First-principles data

| Formula | Symmetry | Case | Method | Remark | Relative resistivity change in a transverse magnetic field (orbital effect, averaged over three axes, B times mean free path of 100 T nm) [%] | Relative resistivity change in a transverse magnetic field (orbital effect, averaged over three axes, B times mean free path of 1000 T nm) [%] | Orbital magnetoresistance with field parallel to current (average of three axes, B times mean free path = 100 T nm) [%] | Orbital magnetoresistance with field parallel to current (average of three axes, B times mean free path = 1000 T nm) [%] |
|---|---|---|---|---|---|---|---|---|
| Ni₅La₂C₃ | P4/mbm | r2SCAN structure | r²SCAN + Boltzmann transport with a constant mean free path | not checked against measurements | 4.2 | 110 | 1.6 | 18 |
| CuLa₂Ge₆ | Amm2 | r2SCAN structure, axes b < a < c | HSE06 + Boltzmann transport with a constant mean free path | not checked against measurements | 3.7 | 94 | 1.4 | 19 |
| fluorite-type Ga₂Pt | - | r2SCAN structure | r²SCAN + Boltzmann transport with a constant mean free path | not checked against measurements | 0.42 | 15 | 0.33 | 9.9 |
| beta-WP₂ | - | r2SCAN structure, axes a < c < b | r²SCAN + Boltzmann transport with a constant mean free path | not checked against measurements | 0.53 | 28 | 0.084 | 4.7 |
| CuZrSiP | P4/nmm | r2SCAN structure | r²SCAN + Boltzmann transport with a constant mean free path | not checked against measurements | 2.6 | 100 | 1.6 | 54 |
| Pd₅Sr | P6/mmm | r2SCAN structure | PBEsol + Boltzmann transport with a constant mean free path | not checked against measurements | 2.2 | 47 | 1.1 | 18 |
| B11 AgZr | P4/nmm | r2SCAN structure | LAK + Boltzmann transport with a constant mean free path | not checked against measurements | 0.38 | 20 | 0.24 | 10 |
| Pd5GaAs | P4/mmm | r2SCAN structure | PBEsol + Boltzmann transport with a constant mean free path | not checked against measurements | 1.3 | 44 | 0.30 | 8.6 |
| Ga₉Rh₂ | P2₁/c | r2SCAN structure, axes b < a < c | HSE06 + Boltzmann transport with a constant mean free path | not checked against measurements | 3.3 | 63 | 1.6 | 25 |
| GaPdLi₂ | F4̄3m | r2SCAN structure | r²SCAN + Boltzmann transport with a constant mean free path | not checked against measurements | 0.38 | 17 | 0.17 | 6.2 |
| Ni₂SrSb₂ | I4/mmm | r2SCAN structure | HSE06 + Boltzmann transport with a constant mean free path | not checked against measurements | 0.74 | 23 | 0.17 | 6.4 |
| Ni₂La₃B₂N₃ | I4/mmm | r2SCAN structure | LAK + Boltzmann transport with a constant mean free path | not checked against measurements | 2.2 | 61 | 0.94 | 20 |
| PbY₃C | Pm3̄m | r2SCAN structure | r²SCAN+SOC + Boltzmann transport with a constant mean free path | not checked against measurements | 0.44 | 16 | 0.062 | 1.5 |
| PdTiGe | Pnma | r2SCAN structure, axes b < a < c | LAK + Boltzmann transport with a constant mean free path | not checked against measurements; its Fermi surface is small, so slight doping could change this greatly | 6.0 | 210 | 0.95 | 17 |
| La₂PI₂ | P3̄m1 | r2SCAN structure | r²SCAN+SOC + Boltzmann transport with a constant mean free path | not checked against measurements; without dispersion, so weakly bound layers or chains may lie too far apart | 0.52 | 34 | 0.20 | 14 |
| SrAu3Al2 | Pnma | r2SCAN structure, axes b < c < a | LAK + Boltzmann transport with a constant mean free path | not checked against measurements | 5.8 | 100 | 2.9 | 44 |